According to DFT (PBE), ZrSiC<sub>2</sub> (No. 156) (+2.4% uniaxial strain along [11-20]) (remark: doubtful) has an effective mass of electrons of 0.28 m_e.
At the PET-OMAD-S (machine-learned potential) level, B1 calcium monoselenide (at 6 GPa) shows a κ<sub>l</sub>,avg (300 K) of 26.86 W/m-K and an average κ<sub>L</sub> at 300 K (isotopically pure) of 29.38 W/m-K.
At the PW91 level, Cu (Fm-3m) shows an electronic DOS in a window of about ±0.4 eV centered on the Fermi energy of 0.322 states/eV per atom.
At the DFT (PBEsol) level, TaSiC<sub>2</sub> (No. 156) shows a V/N of 12.2 Å^3/atom.